formula & case & theory & remark & harmonic normal-mode frequency [cm⁻¹] & harmonic frequency ω of the deuterated analog (D for H) [cm⁻¹] \\
\hline
O/Ru(0001) at θ = 1/4 ML, hcp hollow sites, (2×2) & band of the rock of CH3 bonded to Al and Ru (the higher in wavenumber of 2 such; one mode per cell) at the reacting site after the step AlMe3 → AlMe2* + Me*, 1.0 nm² cell & r2SCAN+rVV10 & such values missed their lab check in r2SCAN+rVV10; the product may have lower forms & 599 & 460 \\